DFT results

We ran r2SCAN + T-matrix and Boltzmann transport on F incorporated on the P sublattice in cubic gallium phosphide (q = +2, F relaxed off-site, no electron–phonon scattering, defect density 1e20 cm⁻³) (remark: this method missed its lab check on dopants that give free carriers; the defect's scattering is probably a little low) and found that its lattice thermal conductivity at 300 K (with only the defect's force-constant change) is 28.7 W/(m K). We ran optB88-vdW//rev-vdW-DF2 on the reaction Ir(EtCp)(chd)(g) + 9/4 CH3OH(g) → Ir(s) + 13/2 C2H4(g) + 9/4 CO(g) (chd: 1,3-cyclohexadiene) (remark: this method missed its lab check, putting depositions too far uphill) and found that its electronic reaction energy is 4.19 eV, its reaction free energy with each gas at 1 bar (200 °C) is -0.79 eV, its reaction free energy with each gas at 1 bar (300 °C) is -1.70 eV and its reaction free energy with each gas at 1 bar (400 °C) is -2.61 eV. When the aqueous Si(OH)₃-NHCH₃ + HF + H₃O⁺ reaction (Si–N cleavage, SiCN cluster model) (microsolvated by 3 additional H2O, c(preassociated etchant) = 1 mol/L, associative path) is calculated with ωB97M-V/C-PCM//B3LYP-D4 (remark: this method missed its lab check), the Gibbs energy of the reactant complex relative to the separated reactants (25 °C) is -42.9 kJ/mol, the Gibbs energy of the first transition state relative to the separated reactants (Si-F forms and H transfer, 25 °C) is -29.6 kJ/mol, the Gibbs energy of the intermediate relative to the separated reactants (adduct, 25 °C) is -69.5 kJ/mol, the Gibbs energy of the second transition state relative to the separated reactants (Si-N breaks and H transfer, 25 °C) is -39.1 kJ/mol and the Gibbs energy of the product complex relative to the separated reactants (25 °C) is -135.5 kJ/mol. When oxygen vacancy in amorphous In–Ga–Zn–O (In:Ga:Zn = 2:3:1) (174-atom model no. 1) is calculated with HSE06 (relaxed in HSE06) + transition-state theory with r2SCAN prefactors (remark: a learned potential made the glass; not checked against measurements), the activation energy of the defect's diffusivity (charge +2, 100 to 400 °C) is 1.69 eV and the log10 of the diffusivity's Arrhenius prefactor in cm²/s (charge +2, 100 to 400 °C) is -0.9.